Calculated properties

crystal & symmetry & case & theory & remark & result \\
\hline
In2PSb & R3m & Pb substituting for In (next to 3 P and 1 Sb), 1 in 14 & PBE+D3(BJ) & doubtful & density of states within about 0.4 eV of the Fermi level 0.148 states/eV per atom \\
Hf1 Ni1 Si2 & Pmn2$_{1}$, no. 31 & point defect Al$_\text{Ni}$, dopant: Al, 12.5% & PBE & - & density of states within about 0.4 eV of the Fermi level 0.366 states/eV per atom \\
AgCuIn4 & I422 & Ge substituting for In, 25% Ge & PBEsol & - & density of states within about 0.4 eV of the Fermi level 0.335 states/eV per atom \\
tungsten phosphide & P$\bar{6}$m2, no. 187 & - & PBEsol & - & density of states within about 0.4 eV of the Fermi level 0.372 states/eV per atom \\
C1 Si6 Sn1 & R3m, no. 160 & neutral point defect V$_\text{C}$, 32 atoms per supercell & GFN1-xTB (tight binding) & - & density of states within about 0.4 eV of the Fermi level 0.260 states/eV per atom \\
Fe3 Ga1 Ti2 & P6$_{3}$/mmc, no. 194 & - & r2SCAN & doubtful & density of states within about 0.4 eV of the Fermi level 0.558 states/eV per atom; spin polarisation near the Fermi level 0.30 %; largest spin moment on one atom 2.136 μB \\
LaPd2As2 & I4/mmm & Au substituting for Pd, 1 in 10 & optB88-vdW & - & density of states within about 0.4 eV of the Fermi level 0.366 states/eV per atom \\
TaC & P63mc & neutral C interstitial, 36-atom cell & revPBE & - & density of states within about 0.4 eV of the Fermi level 0.381 states/eV per atom \\
face-centered cubic cobalt & - & point defect Pt$_\text{Co}$, site fraction 1/27 & PBE & - & density of states within about 0.4 eV of the Fermi level 1.137 states/eV per atom; spin polarisation near the Fermi level -68.86 %; net spin moment of the cell 43.54 μB; largest spin moment on one atom 1.703 μB \\
Co1 Fe7 & Im$\bar{3}$m, no. 229 & point defect Zn$_\text{Fe}$ (next to 8 Fe), dopant: Zn, 14.3% & revPBE & - & density of states within about 0.4 eV of the Fermi level 0.668 states/eV per atom; spin polarisation near the Fermi level -15.11 %; net spin moment of the cell 16.23 μB; largest spin moment on one atom 2.512 μB \\
ordered TaS$_{0.5}$Se$_{1.5}$ & P3m1, no. 156 & point defect Br$_\text{Se}$ (site 3 of 3), site fraction 1/12 & BLYP & - & density of states within about 0.4 eV of the Fermi level 0.556 states/eV per atom \\
O4 Ti1 V1 & Cmmm, no. 65 & neutral point defect v$_\text{Ti}$, 24-atom supercell at +1% (001) epitaxial strain, {001} in tetragonal indexing & PBE & - & density of states within about 0.4 eV of the Fermi level 0.053 states/eV per atom; net spin moment of the cell 0.000 μB; largest spin moment on one atom 0.000 μB \\
Al2 C4 Ta3 Ti3 & P$\bar{3}$m1, no. 164 & point defect Mo$_\text{Ta}$ (6-fold site), site fraction 1/12 & r2SCAN & - & density of states within about 0.4 eV of the Fermi level 0.294 states/eV per atom \\
TiP-type zirconium monoarsenide & - & point defect Pb$_\text{As}$ (site 2 of 2), site fraction 1/16 & LDA & - & density of states within about 0.4 eV of the Fermi level 0.374 states/eV per atom \\
fluorite-type lutetium dihydride & Fm$\bar{3}$m, no. 225 & - & PW91 & - & density of states within about 0.4 eV of the Fermi level 0.195 states/eV per atom \\
zincblende indium bismuthide & - & point defect Cd$_\text{In}$, site fraction 1/16 & PBE & - & density of states within about 0.4 eV of the Fermi level 0.179 states/eV per atom \\
Pb4HfNbTi2O12 & Amm2 & - & PBEsol & doubtful & density of states within about 0.4 eV of the Fermi level 0.197 states/eV per atom \\
Co2 Ni2 Si5 Zr3 & Pmm2, no. 25 & point defect Fe$_\text{Co}$ (next to 6 Si and 2 Zr), site fraction 1/4 & PBE & doubtful: the average over energy may be far from the value at the Fermi level itself, and can even change the other way & density of states within about 0.4 eV of the Fermi level 0.400 states/eV per atom \\
In1 N1 Ti2 & P6$_{3}$/mmc, no. 194 & - & WC & - & density of states within about 0.4 eV of the Fermi level 0.521 states/eV per atom \\
Ge3C & P-4m2 & - & PBEsol & - & density of states within about 0.4 eV of the Fermi level 0.139 states/eV per atom; shear modulus (Hill average) 64.75 GPa; Young's modulus (Hill average) 160.2 GPa; energy of mixing from Ge and C in the Fd-3m structure 527.6 meV/atom; Poisson's ratio (Hill average) 0.237; longitudinal speed of sound in a polycrystal 5.756 km/s \\
palladium & Fm$\bar{3}$m, no. 225 & point defect Ag$_\text{Pd}$, dopant: Ag, 6.25% & PW91 & doubtful & density of states within about 0.4 eV of the Fermi level 1.481 states/eV per atom \\
Ge6 Nb1 Ta2 & C222, no. 21 & - & r2SCAN & - & density of states within about 0.4 eV of the Fermi level 0.316 states/eV per atom \\
As1 Ga3 Sb2 & P3m1, no. 156 & neutral point defect Sb$_\text{i}$, 24 atoms per supercell & PBEsol & - & density of states within about 0.4 eV of the Fermi level 0.136 states/eV per atom \\
Ga2 N1 P1 & P3m1, no. 156 & point defect Ge$_\text{P}$, site fraction 1/9 & PW91 & - & density of states within about 0.4 eV of the Fermi level 0.112 states/eV per atom \\
TaMoSe4 & P-6m2 & S substituting for Se (next to 3 Mo), 1 in 16 & PBEsol & - & density of states within about 0.4 eV of the Fermi level 0.365 states/eV per atom \\
Ba2 Cu3 La1 O6 & P4/mmm, no. 123 & neutral point defect V$_\text{Ba}$, 24 atoms per supercell & AM05 & - & density of states within about 0.4 eV of the Fermi level 0.520 states/eV per atom \\
Sr3Ir2O7 & Ccce & neutral Sr vacancy (8-fold site), 48-atom cell & PBEsol & doubtful & density of states within about 0.4 eV of the Fermi level 0.570 states/eV per atom \\
HfTiS2Se2 & Pm & P substituting for S (next to 2 Hf and 1 Ti), 1 in 8 & rev-vdW-DF2 & - & density of states within about 0.4 eV of the Fermi level 0.217 states/eV per atom \\
Be2 Ca1 Ge2 & P4/nmm, no. 129 & neutral point defect Be$_\text{Ge}$ (4-fold site), 30 atoms per supercell & revTPSS & - & density of states within about 0.4 eV of the Fermi level 0.184 states/eV per atom \\
rutile ruthenium dioxide & - & point defect F$_\text{O}$, site fraction 1/16 & r2SCAN & doubtful: the average over energy may be far from the value at the Fermi level itself, and can even change the other way & density of states within about 0.4 eV of the Fermi level 0.551 states/eV per atom \\
ordered Si$_{0.5}$Ge$_{0.5}$ & Iba2, no. 45 & point defect As$_\text{Ge}$, site fraction 1/16 & r2SCAN & - & density of states within about 0.4 eV of the Fermi level 0.171 states/eV per atom \\
Fe6 Pd1 Pt1 & P4/mmm, no. 123 & point defect Ni$_\text{Pt}$, site fraction 1/4 & PBE & - & density of states within about 0.4 eV of the Fermi level 1.091 states/eV per atom; spin polarisation near the Fermi level -59.12 %; net spin moment of the cell 67.69 μB; largest spin moment on one atom 2.734 μB \\